Computed values

Q: What does HSEsol give for NaAuSe2 [P4/mbm]?
A: The calculated minimum direct band gap is 1.48 eV, the ρ_calc is 6.56 g cm⁻³ and the formation energy with respect to competing phases is 41 meV/atom.

Q: What does r²SCAN give for Cs4Sb2S5 [C2]?
A: The calculated minimum direct band gap is 2.74 eV.